Q: What does v2-sregTM give for a neutral Ir interstitial in Ir2Cu3Al5 in C2/m (30-atom cell)?
A: The electronic density of states near the Fermi level (within about 0.4 eV) is 0.327 states/eV per atom.

Q: What does GGA-PBEsol give for a silver atom occupying an iridium lattice site (Ag_Ir) (next to 1 Au and 6 La) in AuCoIr2La6 in R3, no. 146 (1 in 6)?
A: The electronic density of states near the Fermi level (within about 0.4 eV) is 0.883 states/eV per atom.

Task: estimate the MS0 result for an aluminum atom occupying a gallium lattice site (Al_Ga) in GaNbZn2 in P4/mmm, no. 123 (1 in 8).
Answer: electronic density of states near the Fermi level (within about 0.4 eV) 0.218 states/eV per atom

Q: What does r2SCAN+SOC give for RhSiTa in Pnma, no. 62 (remark: doubtful: the average over energy may be far from the value at the Fermi level itself, and can even change the other way)?
A: The electronic density of states near the Fermi level (within about 0.4 eV) is 0.301 states/eV per atom.

Task: estimate the GGA-PBEsol result for the neutral manganese vacancy (V_Mn) in IrMnRhTa in I-4m2, no. 119 (32-atom cell).
Answer: electronic density of states near the Fermi level (within about 0.4 eV) 0.847 states/eV per atom, spin polarization near EF -3.53 % and largest atomic spin magnetic moment 3.179 μB

Task: estimate the r²SCAN result for a neutral scandium-on-rhodium antisite defect (Sc_Rh) in Ni4RhSc in F-43m, no. 216 (24-atom cell).
Answer: electronic density of states near the Fermi level (within about 0.4 eV) 1.020 states/eV per atom, spin polarization near EF -42.77 %, total magnetic moment per cell 7.457 μB and largest atomic spin magnetic moment 0.532 μB

Q: What does HSE give for the neutral iridium vacancy (V_Ir) (next to 6 La and 1 Ni) in Ir2La6NiPt in R3, no. 146 (30-atom cell)?
A: The electronic density of states near the Fermi level (within about 0.4 eV) is 0.717 states/eV per atom.

Q: What does r2SCAN+SOC give for TaNb14Mo in P4/mmm?
A: The electronic density of states near the Fermi level (within about 0.4 eV) is 1.307 states/eV per atom.

Q: What does HSE give for a neutral zinc-on-hafnium antisite defect (Zn_Hf) in CuHf2Zn6 in P-3m1, no. 164 (27-atom cell)?
A: The electronic density of states near the Fermi level (within about 0.4 eV) is 0.425 states/eV per atom.

Task: estimate the HSE result for a neutral La-on-Sr antisite in Sr2LaCu9 in C2/m (36-atom cell).
Answer: electronic density of states near the Fermi level (within about 0.4 eV) 0.422 states/eV per atom

Task: estimate the LAK result for delta-MoN in P63mc, no. 186.
Answer: electronic density of states near the Fermi level (within about 0.4 eV) 0.361 states/eV per atom

Task: estimate the GGA-PBEsol result for a sulfur atom occupying a boron lattice site (S_B) in B4Ir4Y in P42/n, no. 86 (1 in 16).
Answer: electronic density of states near the Fermi level (within about 0.4 eV) 0.314 states/eV per atom